Computed values

| Compound | Space group | System | Method | Formation energy per atom [eV per atom] | measured |
|---|---|---|---|---|---|
| Ba$_4$CuGaSi$_2$ | Cm | - | r2SCAN | -0.38 | - |
| LiGaSi$_2$N$_4$ | I$\bar{4}$2m | - | r2SCAN | -1.06 | - |
| RbAu$_4$Sn$_5$ | P$\bar{6}$m2 | - | r2SCAN | -0.17 | - |
| defect chalcopyrite cadmium gallium sulfide | - | - | PBEsol | -0.70 | - |
| GaAlO3 | Pna21 | - | r2SCAN | -2.68 | - |
| YZr$_2$W$_3$Re$_3$ | P$\bar{3}$m1 | - | r2SCAN | -0.21 | - |
| Ba$_2$AuO$_2$Br | Immm | - | r2SCAN+rVV10 | -2.16 | - |
| NbRuBi | P4mm | - | r2SCAN+rVV10 | -0.10 | - |
| NaLa8H8S6 | R-3m | - | r2SCAN | -1.56 | - |
| ScPdAs | P4/nmm | - | r2SCAN+rVV10 | -1.18 | - |
| RhH$_2$ (rhodium dihydride) | Fm$\bar{3}$m | - | r2SCAN+rVV10 | -0.01 | - |
| Nb2Mo3O14 | Cm | - | r2SCAN+rVV10 | -2.37 | - |
| LiMgPtSb | F$\bar{4}$3m | - | r2SCAN+rVV10 | -0.45 | - |
| KLiY2O4 | P2/m | - | r2SCAN | -3.04 | - |
| Cu$_2$WTe$_4$ | I$\bar{4}$2m | - | r2SCAN+rVV10 | -0.06 | - |
| colquiriite-type LiCaGaF$_6$ | - | - | r2SCAN | -3.44 | - |
| YZr$_4$Si$_3$ | Cmcm | - | r2SCAN | -0.82 | - |
| LaIrIn | P$\bar{6}$2m | - | r2SCAN | -0.77 | - |
| cubic LiRhO$_2$ | - | - | r2SCAN | -1.42 | - |
| RbBr2F | P-6m2 | - | r2SCAN | -1.44 | - |
| ZrRhAs | Pnma | - | r2SCAN | -1.17 | - |
| zinc-blende beryllium polonide | F$\bar{4}$3m | - | r2SCAN+rVV10 | -0.12 | - |
| WReB$_6$ | R3m | - | r2SCAN | -0.19 | - |
| CaRhSi$_3$ | I4mm | - | r2SCAN | -0.64 | - |
| CsAsO$_2$ (caesium metaarsenite) | Pbcm | - | r2SCAN | -1.62 | - |
| CsBePSe$_4$ | I$\bar{4}$ | - | r2SCAN+rVV10 | -0.75 | - |
| CdI2-type tin(IV) selenide | - | - | optB86b-vdW | -0.34 | formation enthalpy = -124.7 kJ/mol (298 K) |
| Rb$_2$ScInO$_4$ | P2/m | - | r2SCAN | -2.31 | - |
| Li4Sc5Po6Te4 | C2/m | - | r2SCAN+rVV10 | -1.19 | - |
| hcp Sc | P63/mmc | no spin | PBE | 0.00 | - |
| InSn$_2$Te$_4$ | R$\bar{3}$m | - | r2SCAN+rVV10 | -0.32 | - |
| wurtzite-derived Zn$_3$WN$_4$ | - | - | r2SCAN | -0.42 | - |